Calculated properties

When neutral H at an interstitial site in tetragonal Pd<sub>8</sub>Sc<sub>2</sub>Te (P4/mmm) (33-atom simulation cell) is calculated with r2SCAN+SOC, the density of states within about 0.4 eV of the Fermi level is 0.268 states/eV per atom. We ran PBEsol on neutral N at an interstitial site in tetragonal Sn<sub>2</sub>Pt<sub>9</sub>Sb (P4/mmm) (24-atom simulation cell) and found that its density of states within about 0.4 eV of the Fermi level is 0.447 states/eV per atom. We ran r2SCAN+SOC on neutral H at an interstitial site in hexagonal Ga<sub>2</sub>Cu<sub>3</sub>Sc (P6<sub>3</sub>/mmc) (36-atom simulation cell) and found that its density of states within about 0.4 eV of the Fermi level is 0.327 states/eV per atom. When tetragonal Cu<sub>2</sub>Au (I4<sub>1</sub>/amd) is calculated with PBEsol, the density of states within about 0.4 eV of the Fermi level is 0.285 states/eV per atom. When Al substituting for Zn in Zn2Cr3O8 (C2/m) (1 in 4) is calculated with PBEsol, the density of states within about 0.4 eV of the Fermi level is 0.464 states/eV per atom, the spin polarisation near the Fermi level is 100 %, the net spin moment of the cell is 13 μB and the largest spin moment on one atom is 1.934 μB. We ran r2SCAN on a neutral Zr-on-Hf antisite in Hf2Zr3Sb3 (P63/mcm) (32-atom cell) and found that its density of states within about 0.4 eV of the Fermi level is 0.789 states/eV per atom. We ran optB88-vdW on Cd substituting for Al (7-fold site) in SrZn2Al5 (Immm) (1 in 20) and found that its density of states within about 0.4 eV of the Fermi level is 0.274 states/eV per atom. When an In-for-Si substitution (4-fold site) in orthorhombic AlPt<sub>4</sub>La<sub>2</sub>Si<sub>3</sub> (C222) (site fraction 1/9) is calculated with HSE06, the density of states within about 0.4 eV of the Fermi level is 0.412 states/eV per atom. We ran optB88-vdW on Co substituting for Ru (next to 1 In, 7 Nb and 6 Ru) in Nb3Ru4In (R-3m) (1 in 16) and found that its density of states within about 0.4 eV of the Fermi level is 0.779 states/eV per atom. We ran PBEsol on a Ni-for-Au substitution in monoclinic Au<sub>4</sub>Ti (C2/m) (site fraction 1/24) and found that its density of states within about 0.4 eV of the Fermi level is 0.554 states/eV per atom. When Hg substituting for Al in FeAlGe (P4/nmm) (1 in 8) is calculated with r2SCAN, the density of states within about 0.4 eV of the Fermi level is 0.491 states/eV per atom, the spin polarisation near the Fermi level is -5.63 %, the net spin moment of the cell is 11.87 μB and the largest spin moment on one atom is 1.911 μB. When a neutral native Ge interstitial in rhombohedral Ni<sub>2</sub>FeGeO<sub>6</sub> (R3) (40-atom simulation cell) is calculated with r2SCAN (remark: doubtful), the density of states within about 0.4 eV of the Fermi level is 0.066 states/eV per atom, the spin polarisation near the Fermi level is -42.85 %, the net spin moment of the cell is 36 μB and the largest spin moment on one atom is 3.980 μB. We ran r2SCAN on a Co-for-Mn substitution (site 4 of 4) in trigonal Mn<sub>8</sub>Ta<sub>3</sub>Hf (P3m1) (x_Co = 12.5%) (remark: doubtful: the cells may be in different spin or electronic states, so their differences needn't come from the stated change) and found that its density of states within about 0.4 eV of the Fermi level is 0.761 states/eV per atom, its spin polarisation near the Fermi level is 20.53 % and its net spin moment of the cell is 11.88 μB. We ran BEEF-vdW on RuCo5Al6 (Cmmm) and found that its density of states within about 0.4 eV of the Fermi level is 0.342 states/eV per atom. When hexagonal GaNb<sub>4</sub>C<sub>3</sub> (P6<sub>3</sub>/mmc) is calculated with MN15-L, the density of states within about 0.4 eV of the Fermi level is 0.281 states/eV per atom. We ran PBEsol on a neutral vacancy on the Pt sublattice in rhombohedral Cu<sub>5</sub>Pt<sub>3</sub> (R-3m) (32-atom simulation cell) and found that its density of states within about 0.4 eV of the Fermi level is 0.544 states/eV per atom. We ran SOGGA11 on a Pb-for-Co substitution in C15 Co<sub>2</sub>Ti (Fd-3m) (site fraction 1/16) (remark: doubtful: the cell isn't fully relaxed) and found that its density of states within about 0.4 eV of the Fermi level is 1.585 states/eV per atom, its spin polarisation near the Fermi level is -13.65 %, its net spin moment of the cell is 4.762 μB and its largest spin moment on one atom is 0.509 μB. We ran PBEsol on a S-for-P substitution in tetragonal MnBaP (P4/nmm) (site fraction 1/8) and found that its density of states within about 0.4 eV of the Fermi level is 0.784 states/eV per atom, its spin polarisation near the Fermi level is -24.20 %, its net spin moment of the cell is 11.35 μB and its largest spin moment on one atom is 1.484 μB. When an Ag-for-Ir substitution in hexagonal Ir<sub>3</sub>Mo (P6<sub>3</sub>/mmc) (site fraction 1/18) is calculated with LDA, the density of states within about 0.4 eV of the Fermi level is 0.678 states/eV per atom. We ran HISS on an Au-for-Pd substitution (next to 4 Hf and 8 Pd) in tetragonal Pd<sub>6</sub>HfSc (P4/mmm) (site fraction 1/24) (remark: doubtful: the average over energy may be far from the value at the Fermi level itself, and can even change the other way) and found that its density of states within about 0.4 eV of the Fermi level is 0.131 states/eV per atom. We ran HSE12s on neutral antisite Ti on the Ag sublattice in trigonal Al<sub>3</sub>AgTi<sub>2</sub> (P3m1) (24-atom simulation cell) and found that its density of states within about 0.4 eV of the Fermi level is 0.528 states/eV per atom. When a Pd-for-Pt substitution in hexagonal Al<sub>2</sub>PtIrMg<sub>4</sub> (P-6m2) (site fraction 1/4) is calculated with r2SCAN, the density of states within about 0.4 eV of the Fermi level is 0.441 states/eV per atom. We ran PBEsol on a La-for-Ba substitution in tetragonal Zn<sub>2</sub>BaGeSi (I4mm) (site fraction 1/5) and found that its density of states within about 0.4 eV of the Fermi level is 0.267 states/eV per atom. We ran r2SCAN on Y4Au3Al (Pmm2) and found that its density of states within about 0.4 eV of the Fermi level is 0.779 states/eV per atom.